Calculated properties

Formula & Functional & Remark & Result & measured \\
\hline
P42/mnm Ti2N(110) on Fm-3m MgO(100) & r2SCAN+rVV10 with HSE06 band edges & this method failed a lab check: a barrier's change between two metals on one substrate & electron barrier 1.57 eV; hole barrier 5.12 eV & - \\
TiTe2(0001)/cubic ZnS(110) contact, fit 3 & r2SCAN+rVV10 with HSE06 band edges & this method failed a lab check: a barrier's change between two metals on one substrate & electron barrier 1.62 eV; hole barrier 1.79 eV & - \\
Ti2AlN(0001)/Li3Sb(110) contact, fit 4 & r2SCAN+rVV10 with HSE06 band edges & this method failed a lab check: a barrier's change between two metals on one substrate & electron barrier 0.0386 eV; hole barrier 0.990 eV & - \\
Sr5Si3 on SiGe(001) & r2SCAN with HSE06 band edges & - & electron barrier 0.132 eV; hole barrier 0.903 eV & - \\
RuAl(100)/cubic CdS(100) contact, fit 2 & r2SCAN+rVV10 with HSE06 band edges & this method failed a lab check: a barrier's change between two metals on one substrate & electron barrier 0.572 eV; hole barrier 1.54 eV & - \\
V on InAs(110) & r2SCAN with HSE06 band edges & this method failed a lab check: a barrier's change between two contacts on one III–V crystal; this method failed a lab check: a barrier's change between two nitrides or other such compounds on Si or Ge & electron barrier -0.371 eV; hole barrier 0.620 eV & - \\
WSSe monolayer (Se side down) on a Mo(111) electrode & r2SCAN+rVV10 with HSE06 band edges & this method failed a lab check: a barrier's change between two contacts, against spectra & electron barrier 0.725 eV; hole barrier 1.20 eV & - \\
Mo on Cd2SeTe(110) & r2SCAN with HSE06 band edges & this method failed a lab check: a barrier's change between two contacts on one III–V crystal; this method failed a lab check: a barrier's change between two nitrides or other such compounds on Si or Ge & electron barrier -0.400 eV; hole barrier 1.50 eV & - \\
HfB2(0001)/AlN(0001)B contact, fit 2 & r2SCAN+rVV10 with HSE06 band edges & this method failed a lab check: a barrier's change between two metals on one substrate & electron barrier 1.06 eV; hole barrier 4.58 eV & - \\
Yb on Si(001) & r2SCAN with HSE06 band edges & - & electron barrier 0.0839 eV; hole barrier 1.04 eV & Yb on Si: Schottky barrier for holes 0.64 eV ((100) face, p-type, polycrystalline contact, I-V) \\
rhombohedral trifluoride-structured AlF3(01−12)/Fe(110) interface & r2SCAN+rVV10 with HSE06 band edges & - & electron barrier 2.54 eV & - \\
P63/mmc Ti(0001) on P-43m Cu3NbS4(110) & r2SCAN+rVV10 with HSE06 band edges & this method failed a lab check: a barrier's change between two metals on one substrate & electron barrier 0.637 eV; hole barrier 1.94 eV & - \\
NiGa on GaAs(110) & r2SCAN with HSE06 band edges & this method failed a lab check: a barrier's change between two contacts on one III–V crystal; this method failed a lab check: a barrier's change between two nitrides or other such compounds on Si or Ge & electron barrier 0.627 eV; hole barrier 0.598 eV & - \\
Cu(110)/trigonal SiO2(01-11) contact & r2SCAN+rVV10 with HSE06 band edges & this method failed a lab check: a barrier's change between two metals on one substrate & electron barrier 3.49 eV; hole barrier 4.38 eV & Cu on SiO2 (amorphous): Schottky barrier for electrons 3.8 eV (film, SiO2 electron affinity taken as 0.9 eV, C-V) \\
amorphous MgZrO3 on 4H-SiC & r2SCAN with hybrid band edges & a learned potential made the glass; this method failed a lab check: barrier for electrons & electron barrier 0.453 eV & - \\
Ir(001) on CaZrO3(001) (orthorhombic perovskite structure) & r2SCAN+rVV10 with HSE06 band edges & - & electron barrier 2.51 eV & - \\